First-principles data

[Boltzmann transport at a constant relaxation time (r2SCAN's bands fitted to HSE06's, with spin-orbit coupling)] PbSb2Te4 [R-3m], temperature: 900, bands: hse06: thermopower of the undoped material at 900 K = 17 uV/K